Calculated properties

DFT-HSE06 gives F on a lattice site in cubic diamond (C) (charge -2, spin 1/2, about Cs symmetry, nucleus: C with 4 C at 1.46 to 1.55 Å, 1.46 Å from the atom with the most spin) a smallest-magnitude principal component of the carbon-13 HFC tensor of -24.1 MHz, an intermediate-magnitude principal value of the ¹³C hyperfine tensor of -26.9 MHz, a ¹³C hyperfine tensor eigenvalue with the largest absolute value of -27.5 MHz and a core polarisation term of the ¹³C isotropic HFCC of 3.42 MHz.
DFT-HSE06 predicts that a complex of C-site B and C-site B in 4H-SiC (4H polytype, charge -1, spin 1/2, on the quasi-cubic site of C and the quasi-cubic site of C, about Cs symmetry, nucleus: C with 4 Si at 1.88 to 1.91 Å, 3.1 Å from the atom with the most spin, mean of 2 alike) has a smallest-magnitude principal component of the carbon-13 HFC tensor of 12.6 MHz, an intermediate-magnitude principal value of the ¹³C hyperfine tensor of 12.7 MHz, a ¹³C hyperfine tensor eigenvalue with the largest absolute value of 27.1 MHz and a core polarisation term of the ¹³C isotropic HFCC of -5.02 MHz.
DFT-HSE06 gives a complex of C in an interstitial position and C in an interstitial position in diamond cubic Si in Fd-3m (charge -1, spin 1/2, about Cs symmetry, nucleus: C with 3 Si at 1.77 to 1.81 Å, part of the defect, 2.66 Å from the atom with the most spin) a smallest-magnitude principal component of the carbon-13 HFC tensor of -0.54 MHz, an intermediate-magnitude principal value of the ¹³C hyperfine tensor of -0.82 MHz, a ¹³C hyperfine tensor eigenvalue with the largest absolute value of -2.32 MHz and a core polarisation term of the ¹³C isotropic HFCC of -0.58 MHz.